Calculated properties

Compound & Symmetry & System & Functional & Remark & Result \\
\hline
monoclinic P21/c ZrO$_2$ doped with 6.25% Ce on the cation sites & - & clamped to the polar phase's (001) plane at +2% biaxial strain, in its own lowest orientation, one quasi-random Zr30Ce2O64 cell & r²SCAN & not checked against measurements & energy referenced to the polar Pca21 film -68.2 meV per formula unit \\
gaseous Rh(CO)3 & - & name: tricarbonylrhodium & G0W0@ωB97X-D3(BJ)//ωB97X-D3(BJ) & not checked against measurements & negative of the energy of occupied level 13 relative to vacuum, counted from the highest, degenerate levels grouped 16.9 eV; negative of the energy of occupied level 14 relative to vacuum, counted from the highest, degenerate levels grouped 19.3 eV; negative of the energy of occupied level 15 relative to vacuum, counted from the highest, degenerate levels grouped 19.6 eV; negative of the energy of occupied level 16 relative to vacuum, counted from the highest, degenerate levels grouped 35.2 eV \\
glassy InGaZnO$_4$ & - & O atom (bonded to 2 In, 1 Ga and 1 Zn; 2.50 Å from the defect) at an O vacancy (charge +2; the missing O was bonded to 1 In, 1 Ga and 2 Zn; nearest metals Zn at 2.2 Å, Zn at 2.4 Å, Ga at 2.5 Å, In at 2.6 Å and Ga at 3.5 Å) & r²SCAN & not checked against measurements; a learned potential made the glass; without the cell's charged background, about 0.2 eV higher per unit of positive charge; with the core hole its sign may differ & initial-state O 1s core-level binding energy shift relative to the O average in the defect-free film 0.59 eV; initial-state ΔBE(O 1s) vs. the same atom without the defect 0.39 eV \\
bare monoclinic HfO2(-111) & - & O atom (bonded to H and C, and to Hf of the surface; donating an H bond to O) of intact adsorbed EtCOOH, coverage 0.76 per nm² & PBEsol ΔSCF on r2SCAN+rVV10 geometries & its lab check passed, but had no case like this; at best metastable, as a reacted form is lower; a bond of the surface opens & O 1s BE (vs. E$_{vac}$ of the adsorbate-free surface, one-point calibration to experiment) 537.76 eV; XPS chemical shift of O 1s from the substrate component 2.11 eV \\
Mo(110)-(2×1) with 0.5 ML of O in threefold hollow sites & - & C atom (in C2H6N; bonded to 3 H and N; one of 2 alike) of the adsorbed product of the step Ti(NMe2)4 → Ti(NMe2)3* + NMe2*, coverage 0.89 per nm² & PBEsol ΔSCF on r2SCAN+rVV10 geometries & not checked against measurements; the product may have lower forms & core-level C 1s binding-energy shift (relative to C bonded to 3 H and N in gaseous Ti(NMe2)4, a mean over 8 such atoms, after adding the adsorbate-free surface's work function) -0.46 eV \\
β-Ga2O3 & C2/m & Be on Ga's site next to a vacancy of O, charge +1, at a 4-fold site of Ga and a 3-fold site of O, Cs symmetry, atom: the defect's Be, with 3 O as neighbours & r²SCAN & - & Einstein frequency along the stiffest axis (all other atoms fixed) 818 cm-1; second-highest vibrational wavenumber from the single-atom partial Hessian (all other atoms frozen) 789 cm-1; ν̃_E (softest axis, all other atoms fixed) 479 cm-1 \\
a-SiO$_2$ (4.1 OH/nm²) & - & reaction O-H* + O-PO(OMe)2* → (O)2PO(OMe)* + MeOH (later ligand exchange; following O-H* + PO(OMe)3 → O-PO(OMe)2* + MeOH; the grafted P is bonded to one O of the surface), 1.45 nm² cell & HSE06-D3(BJ)//r2SCAN+rVV10 with a ωB97M-V cluster correction & r2SCAN+rVV10 missed its lab check on barriers; one patch of a glass that a learned potential made & barrier height ΔE‡ 2.51 eV; E$_a$,rev (from adsorbed products) 2.03 eV \\
c-boron phosphide & - & interstitial Al atom (Al$_{i}$), charge +2, 1 unpaired electron, no free-carrier scattering & PBEsol (partly with r2SCAN force constants) + T-matrix and Boltzmann transport & the same calculation in r2SCAN missed its lab check on dopants that give free carriers; leaves out scattering by the defect's spin or reorientation; from a small supercell, whose images affect the defect strongly; sensitive to a small gap between the defect's levels & lattice thermal conductivity at room temperature for a defect concentration of 1 × 10¹⁷ cm⁻³ 494 W/(m·K); lattice thermal conductivity (LTC) with 1 × 10^18 defects/cm^3 at room temperature 483 W/(m·K); k$_L$ (300 K, defect conc. 1e19 cm⁻³) 405 W/(m·K); κ$_{ph}$ (T = 300 K, N$_{def}$ = 1 × 10²⁰ cm⁻³) 221 W/(m·K); lattice thermal conductivity at room temperature for a defect concentration of 1 × 10²¹ cm⁻³ 90.0 W/(m·K) \\